Simulation summary

At the r²SCAN level, Rh (Fm-3m) (sheared along [001] on (110), cell otherwise free to relax) (remark: run without spin, though a magnetic state lies lower at the highest stress; past the first instability in r2SCAN) shows an interatomic distance of the Rh-Rh neighbours stretched most by the load at 14% strain in shear of 2.844 Å, an interatomic distance of the Rh-Rh neighbours stretched most by the load at 17.5% strain in shear of 2.891 Å, an interatomic distance of the Rh-Rh neighbours stretched most by the load at 21% strain in shear of 2.941 Å, an interatomic distance of the Rh-Rh neighbours stretched most by the load at 24.5% strain in shear of 2.993 Å, an interatomic distance of the Rh-Rh neighbours stretched most by the load at 28% strain in shear of 3.051 Å and an interatomic distance of the Rh-Rh neighbours stretched most by the load at 29.8% strain in shear of 3.081 Å.